First-principles data

## MoSi2-type Ti2Zn
HSE06 results
calculated band gap: 0.00 eV

## Hf8VMo (space group P2/m), 1 + 1 superlattice
HSE06 results
calculated band gap: 0.00 eV

## Hf2Zr2C (space group #123), 3/3 superlattice
vdW-DF-cx results
calculated band gap: 0.00 eV

## chalcopyrite CuInSe2 (space group I-42d)
r2SCAN results
remark: doubtful: the gap is so narrow that the bands may be crossed or inverted
calculated band gap: 0.04 eV
experiment: band gap 1.0 eV

## HfRu2Cu (space group #123)
HSE06 results
calculated band gap: 0.00 eV

## Mg3Cd3Se2Te4 (space group #8)
WC results
calculated band gap: 1.07 eV

## MoMnCoGa (space group #216)
vdW-DF-cx results
calculated band gap: 0.00 eV

## LaAg2Al2 (space group I4/mmm)
MS-PBEl results
calculated band gap: 0.00 eV

## TlInSb4 (space group #191), 1/1 superlattice
WC results
calculated band gap: 0.00 eV

## TaTi (space group #47), 1/1 superlattice
LDA results
calculated band gap: 0.00 eV

## Co2AsTe2, 2D sheet, double layer, interlayer rotation 180°, Te at the Co top site
HSE06+D3(BJ) results
calculated band gap: 0.00 eV

## ZrTiGe2O8 (space group P2/c), 2 + 2 superlattice
GW (G₀W₀@r²SCAN) results
calculated band gap: 4.79 eV